Sn(NMe2)4 adsorbed on bare monoclinic HfO2(-111) (non-dissociative adsorption, θ = 0.76 nm⁻²) was studied in r2SCAN+rVV10, where its length of the shortest adsorbate-to-surface Sn-O bond equals 2.24 Å, its length of the shortest adsorbate-to-surface N-Hf bond equals 2.28 Å, its largest Δr(Sn–N) upon adsorption equals 0.175 Å, its largest Δr(C–N) upon adsorption equals 0.031 Å and its largest Δr(C–H) upon adsorption equals 0.010 Å.

Sn(NMe2)4 adsorbed on dried amorphous SiO2, with strained, exposed Si and 1.4 free OH per nm² (non-dissociative adsorption, θ = 0.69 nm⁻²) was studied in r2SCAN+rVV10 (remark: one small patch, and a learned potential made the glass; the surface is metastable, as it has a lower form), where its length of the shortest adsorbate-to-surface Sn-O bond equals 2.05 Å, its length of the shortest adsorbate-to-surface N-Si bond equals 1.84 Å, its largest Δr(Sn–N) upon adsorption equals 0.305 Å, its largest Δr(C–N) upon adsorption equals 0.035 Å and its largest Δr(C–H) upon adsorption equals -0.018 Å.

Sn(NMe2)4 adsorbed on bare monoclinic ZrO2(-111) (non-dissociative adsorption, θ = 0.75 nm⁻²) was studied in r2SCAN+rVV10, where its length of the shortest adsorbate-to-surface Sn-O bond equals 2.24 Å, its length of the shortest adsorbate-to-surface N-Zr bond equals 2.31 Å, its largest Δr(Sn–N) upon adsorption equals 0.177 Å, its largest Δr(C–N) upon adsorption equals 0.029 Å and its largest Δr(C–H) upon adsorption equals 0.012 Å.

Within r2SCAN+rVV10, Sn(acac)2 adsorbed on hydroxylated α-Al2O3(0001), with 15.3 bridging OH per nm² (non-dissociative adsorption, θ = 0.73 nm⁻²) is found to have a length of the shortest adsorbate-to-surface Sn-O bond of 2.58 Å, a minimum H-bond length, surface O-H···O (H···acceptor distance) of 1.89 Å, a largest Δr(Sn–O) upon adsorption of 0.076 Å and a largest Δr(C–O) upon adsorption of 0.011 Å.